transition-state theory on RPBE with PBEsol's prefactor predicts that a single palladium adatom at an A-type step, with its square microfacet, on Ti(0001) (remark: the same calculation in r2SCAN+rVV10 missed its lab check on barriers) has a rate constant k(25 °C) per path for descent of the step by hopping of 1.1e-05 s⁻¹, a rate constant k(100 °C) per path for descent of the step by hopping of 0.032 s⁻¹, a rate constant k(250 °C) per path for descent of the step by hopping of 290 s⁻¹ and a rate constant k(400 °C) per path for descent of the step by hopping of 45000 s⁻¹.
transition-state theory on r2SCAN+rVV10 predicts that a single Mg adatom at an A step (with a square microfacet) of Os(0001) (remark: this method missed its lab check on barriers; only a scale, as the barrier is under 3 kT) has a rate constant k(250 °C) per path for descent of the step by hopping of 1.5e+11 s⁻¹ and a rate constant k(400 °C) per path for descent of the step by hopping of 2.9e+11 s⁻¹.
transition-state theory on r2SCAN+rVV10 gives a single indium adatom at a close-packed step of Ag(100) (remark: this method missed its lab check on barriers) a rate constant k(25 °C) per path for descent of the step by hopping of 2500 s⁻¹, a rate constant k(100 °C) per path for descent of the step by hopping of 160000 s⁻¹, a rate constant k(250 °C) per path for descent of the step by hopping of 1.8e+07 s⁻¹ and a rate constant k(400 °C) per path for descent of the step by hopping of 2.4e+08 s⁻¹.
transition-state theory on PBEsol with r2SCAN+rVV10's prefactor predicts that a single magnesium adatom at a close-packed step of Cu(100) (remark: the same calculation in r2SCAN+rVV10 missed its lab check on barriers) has a rate constant k(25 °C) per path for descent of the step by hopping of 2500 s⁻¹, a rate constant k(100 °C) per path for descent of the step by hopping of 190000 s⁻¹, a rate constant k(250 °C) per path for descent of the step by hopping of 2.6e+07 s⁻¹ and a rate constant k(400 °C) per path for descent of the step by hopping of 4e+08 s⁻¹.
transition-state theory on RPBE with PBEsol's prefactor gives an individual Mn adatom at the Pt(111) B-step with triangular microfacets (remark: the same calculation in r2SCAN+rVV10 missed its lab check on barriers) a rate constant k(25 °C) per path for descent of the step by hopping of 130000 s⁻¹, a rate constant k(100 °C) per path for descent of the step by hopping of 3.9e+06 s⁻¹, a rate constant k(250 °C) per path for descent of the step by hopping of 1.8e+08 s⁻¹ and a rate constant k(400 °C) per path for descent of the step by hopping of 1.5e+09 s⁻¹.
transition-state theory on PBEsol with r2SCAN+rVV10's prefactor gives an individual Mn adatom at the Mg(0001) B-step with triangular microfacets (remark: the same calculation in r2SCAN+rVV10 missed its lab check on barriers) a rate constant k(25 °C) per path for descent of the step by hopping of 8.5e+06 s⁻¹, a rate constant k(100 °C) per path for descent of the step by hopping of 8.6e+07 s⁻¹, a rate constant k(250 °C) per path for descent of the step by hopping of 1.2e+09 s⁻¹ and a rate constant k(400 °C) per path for descent of the step by hopping of 5.3e+09 s⁻¹.
transition-state theory on PBEsol with r2SCAN+rVV10's prefactor gives a single magnesium adatom at a close-packed step of Au(100) (remark: the same calculation in r2SCAN+rVV10 missed its lab check on barriers) a rate constant k(25 °C) per path for descent of the step by hopping of 0.0045 s⁻¹, a rate constant k(100 °C) per path for descent of the step by hopping of 5.1 s⁻¹, a rate constant k(250 °C) per path for descent of the step by hopping of 15000 s⁻¹ and a rate constant k(400 °C) per path for descent of the step by hopping of 1.3e+06 s⁻¹.
transition-state theory on PBEsol gives an individual Ni adatom at the Zr(0001) B-step with triangular microfacets (remark: the same calculation in r2SCAN+rVV10 missed its lab check on barriers; the adatom is metastable, as it's lower once it enters or rearranges the surface) a rate constant k(25 °C) per path for descent of the step by hopping of 4.9e-11 s⁻¹, a rate constant k(100 °C) per path for descent of the step by hopping of 1.9e-06 s⁻¹, a rate constant k(250 °C) per path for descent of the step by hopping of 0.32 s⁻¹ and a rate constant k(400 °C) per path for descent of the step by hopping of 250 s⁻¹.
transition-state theory on r2SCAN+rVV10 with RPBE's prefactor gives a single indium adatom at an A-type step, with its square microfacet, on Ni(111) (remark: this method missed its lab check on barriers) a rate constant k(25 °C) per path for descent of the step by hopping of 2.6e+07 s⁻¹, a rate constant k(100 °C) per path for descent of the step by hopping of 2e+08 s⁻¹, a rate constant k(250 °C) per path for descent of the step by hopping of 2e+09 s⁻¹ and a rate constant k(400 °C) per path for descent of the step by hopping of 7e+09 s⁻¹.